First-principles data

| Compound | Symmetry | System | Method | Remark | Substitutional energy [eV] |
|---|---|---|---|---|---|
| Ge3Sn3N8 | No. 5 | substitutional Sb on the Ge site (Sb_Ge) (site 1 of 2), 1 of 6 replaced | r²SCAN | doubtful: it includes the strain energy of another functional's geometry | 2.55 |
| rh-In2O3 | - | substitutional Ce on the In site (Ce_In), 1 of 12 replaced | GGA-PBEsol | doubtful | -4.11 |
| HgCdTe2 | No. 115 | substitutional Se on the Te site (Se_Te), 1 of 16 replaced | r²SCAN | - | -0.17 |
| MnO | R-3m | N substituting for O, 1 in 14 | r²SCAN | - | 3.49 |